Computed values

formula	space group	theory	rms displacement at 298 K (Pd, a) [Å]	rms displacement at 298 K (Pd, b) [Å]	rms displacement at 298 K (Pd, c) [Å]	rms displacement at 298 K (O, a) [Å]	rms displacement at 298 K (O, b) [Å]	rms displacement at 298 K (O, c) [Å]
triclinic Bi2FePd3O8	P-1	r2SCAN+U	0.070	0.063	0.064	0.086	0.077	0.079